DFT results

Within r2SCAN ΔSCF on r2SCAN+rVV10 geometries, a Br atom (bonded to Si of the surface) of reacted HBr (split into Br (on Si) and H (on C)) on clean hexagonal 4H-SiC(11-20) (adsorbed at a surface density of 0.93 × 10¹⁴ per cm²) (remark: its lab check passed, but had no case like this; other products may be lower) is found to have a Br 3d5/2 binding energy (referenced to the vacuum level of the adsorbate-free surface, calibrated to one measured line) of 74.16 eV.